Simulation summary

r²SCAN+rVV10 run on diarsenic triselenide (As2Se3) [C2/m, #12], P at an interstitial site (P_i) (remark: this charge state isn't settled) finished: shortest P–Se bond length, q = +5 = 2.19 Å, shortest P–Se bond length, q = +3 = 2.24 Å, shortest P–Se bond length, q = -1 = 2.18 Å
HSE06 run on γ-InSe [R3m], interstitial P finished: shortest P–Se bond length, q = +1 = 2.32 Å, shortest P–In bond length, q = 0 = 2.46 Å, shortest P–In bond length, q = -1 = 2.44 Å
r²SCAN+rVV10 run on 2H-tungsten(IV) selenide, substitutional P on the W site (P_W) finished: shortest P–Se bond length, q = -1 = 2.38 Å, P off-site displacement, q = -1 = 0.81 Å
r²SCAN+rVV10 run on 2H-molybdenum(IV) selenide, P at an interstitial site (P_i) (remark: this charge state isn't settled) finished: shortest P–Se bond length, q = +1 = 2.09 Å